Computed values

crystal; system; theory; remark; result
gas-phase reaction AlH2(nPr) → AlH2 + nPr; -; ωB97M-V//PBE0-D3(BJ); not checked against measurements; "bond dissociation enthalpy (BDE) at 298 K 331.9 kJ/mol; Δ_rG (298 K, 1 bar) 283 kJ/mol; Δ_rG (500 K, 1 bar) 249 kJ/mol; Δ_rG (700 K, 1 bar) 216 kJ/mol"
the gas-phase reaction WO2H2 → WO2H + H; -; r2SCAN-D4//PBE0-D3(BJ); not checked against measurements; bond dissociation enthalpy (BDE) at 298 K 332.6 kJ/mol
gas-phase reaction Mg(acac)2(OH2) → Mg(acac)2 + H2O; acac: acetylacetonato; PBE0-D3(BJ); not checked against measurements; "bond dissociation enthalpy (BDE) at 298 K 38.1 kJ/mol; ΔS_rxn at 298 K and 1 bar 117 J/(mol K)"
the gas-phase reaction InF3(NMe3) → InF3 + NMe3; -; CCSD(T)//PBE0-D3(BJ); -; bond dissociation enthalpy (BDE) at 298 K 170.6 kJ/mol
gas-phase reaction SnF4(CO) → SnF4 + CO; -; ωB97M-V//PBE0-D3(BJ) in PySCF; not checked against measurements; bond dissociation enthalpy (BDE) at 298 K 22.6 kJ/mol
the gas-phase reaction Fe(CO)4(NH3) → Fe(CO)3(NH3) + CO; -; CCSD(T)//PBE0-D3(BJ); "a ground state's spin is unsure; the program warned about an electronic state; a large T1 diagnostic"; bond dissociation enthalpy (BDE) at 298 K 132.3 kJ/mol
the gas-phase reaction BMe(NH2)2 → BMe(NH2) + NH2; -; ωB97M(2)//PBE0-D3(BJ); not checked against measurements; bond dissociation enthalpy (BDE) at 298 K 537.9 kJ/mol
gas-phase reaction Ti(NMe2)3(hfac) → Ti(NMe2)3 + hfac; hfac: hexafluoroacetylacetonato; ωB97M(2)//PBE0-D3(BJ); not checked against measurements; bond dissociation enthalpy (BDE) at 298 K 483.1 kJ/mol
gas-phase reaction W(NtBu)2(NMe2)2 → W(NtBu)2(NMe2) + NMe2; -; r2SCAN-D4//PBE0-D3(BJ); not checked against measurements; bond dissociation enthalpy (BDE) at 298 K 334.7 kJ/mol
the gas-phase reaction ZrCl2 → ZrCl + Cl; -; PBE0-D3(BJ); "not checked against measurements; a ground state's spin is unsure; spin-orbit coupling is treated only roughly"; "bond dissociation enthalpy (BDE) at 298 K 511.7 kJ/mol; ΔS_rxn at 298 K and 1 bar 109 J/(mol K)"
gas-phase reaction GeH2(py) → GeH2 + pyridine; py: pyridine; PBE0-D3(BJ); not checked against measurements; "bond dissociation enthalpy (BDE) at 298 K 111.4 kJ/mol; ΔS_rxn at 298 K and 1 bar 136 J/(mol K)"
gas-phase reaction TiCl(OMe)3 → TiCl(OMe)2 + OMe; -; r2SCAN-D4//PBE0-D3(BJ); not checked against measurements; bond dissociation enthalpy (BDE) at 298 K 395.9 kJ/mol